{"formula": "nitrogen-vacancy–hydrogen complex near the interface of SiO2-capped polar GaN", "case": "depth 3.9 Å in the GaN, Ga-polar (0001) face against SiO2, interface 1", "xc": "HSE06", "remark": "one site in one model; a metastable level; the passivant doesn't stay bonded at the defect; this method missed its lab check", "transition level above valence band of GaN (+2/+1) [eV]": 2.36}
{"formula": "third TS of the aqueous Si(OH)3-OSiH3 + H3PO4 reaction (Si-O bond-breaking pathway, cluster model of SiO2)", "case": "2 further explicit waters, etchant at 1 mol/L, associative path; at this point: Si-O breaks", "xc": "ωB97M-V/SMD//B3LYP-D4", "Si-O Wiberg bond order (bond to the leaving group)": 0.21, "intrinsic atomic orbital charge on the central Si [e]": 1.90, "intrinsic atomic orbital charge on the leaving O [e]": -0.87}
{"formula": "monoclinic ZrO2", "sg": "P21/c, No. 14", "case": "Fe replacing Zr (FeZr), spin-polarized, total moment 4 μB at charge state 0 and 5 μB at charge state -1", "xc": "HISS", "remark": "the spin is unsure; such barriers missed their lab check, and real ones can be far lower", "classical capture barrier from the configuration-coordinate curves (electron capture at charge 0) [eV]": 2.09}
{"formula": "interstitial O in amorphous In-Ga-Zn oxide (In:Ga:Zn = 5:1:6)", "case": "at a site where it rests at charge 0 as a peroxide ion, with O bonded to Zn at 1.97 Å, Zn at 1.99 Å, and O bonded to In at 2.15 Å, In at 2.24 Å", "xc": "HISS", "remark": "a learned potential made the glass; not checked against measurements, and a related check on crystals missed; one site in one model; includes a lasting rearrangement of the glass", "transition level below conduction band (0/-2) [eV]": 1.02, "transition level above valence band (0/-2) [eV]": 2.08}